Computed values

- h-boron nitride (space group P6$_{3}$/mmc), $\mathrm{N_{B}}$-$\mathrm{Be_{B}}$, at the measured lattice, charge 0, spin 1/2, about Cs symmetry, nucleus: B with 3 N at 1.43 to 1.46 Å, 2.48 Å from the atom with the most spin: HSE (remark: in a test radical the isotropic part was over 25% off the all-electron value) a$_{iso}$(¹¹B) -3.94 MHz, axial part b of the boron-11 hyperfine tensor (where A∥ = a + 2b) -1.67 MHz